{"formula": "rutile SnO2", "case": "Er on Sn's site", "xc": "DD-RSH-CAM", "displacement of Er from the lattice site in charge state +1 [angstrom]": 0.34}